Simulation summary

Crystal  System  Method  Remark  Binding energy Eb of the iridium 4f7/2 level with respect to the Fermi energy after calibration to one experimental line [eV]  Binding energy offset of the iridium 4f7/2 photoemission peak from the substrate's own peak [eV]  Initial-state Ir 4f7/2 chemical shift referenced to the substrate signal [eV]  Screening component of the substrate-referenced iridium 4f7/2 binding-energy shift [eV]
clean Ir(111)  surface Ir atom (bonded to 9 Ir, and to F of the adsorbate; 0.1 Å above the adsorbate-free surface's top heavy atom) beside adsorbed atomic F, at a coverage of 0.98/nm²  r2SCAN ΔSCF on r2SCAN+rVV10 geometries  its lab check passed, but had no case like this  60.93  0.13  0.13  0.00